DFT results

1. NaBa2O [R-3m]: r²SCAN+rVV10 density 3.78 g/cm³, energy above competing phases 112 meV/atom, cohesive energy 3.43 eV/atom, states at Fermi level 0.65 per eV per atom
2. NaCu$_3$Te$_2$ [C2/m]: r²SCAN density 6.00 g/cm³, energy above competing phases 30 meV/atom, cohesive energy 3.20 eV/atom
3. CsPoF$_5$ [P4mm]: PBEsol formation energy -2.40 eV/atom
4. W$_2$IrN [P$\bar{6}$m2]: PBEsol resistivity at 300 K 17.7 μΩ cm
5. BaIn$_2$O$_4$ [Fd$\bar{3}$m]: r²SCAN magnetic moment 0.00 μB/atom
6. Cl$_2$OF$_4$ [C2]: vdW-DF3-opt2 density 2.63 g/cm³
7. Cs2SnCl4 [I4/mmm]: r²SCAN+rVV10 volume 37.0 Å³/atom
8. SrPbTi$_2$O$_6$ [Pmc2$_1$]: HSE06 computed band gap 3.58 eV [measured: Pb0.5Sr0.5TiO3 (alloy): optical gap 3.55 eV (film)]
9. MgGa$_2$ [Imma]: anisotropic Eliashberg theory in PBEsol superconducting temperature by anisotropic Eliashberg theory 4.5 K
10. KNaH$_2$ [R$\bar{3}$m]: r²SCAN formation energy -0.25 eV/atom
11. silver metaphosphate [P2$_1$2$_1$2$_1$], gap: HSE06, wavelength: 1550, thickness: 500: r²SCAN+rVV10 with independent particles and HSE06's gap, at long wavelengths long-wave refractive index by independent particles 1.76, long-wave birefringence by independent particles 0.018
12. ZrNb$_2$O$_6$F$_2$ [Cmm2]: r²SCAN (remark: without LO-TO splitting) highest zone-center phonon 949 cm-1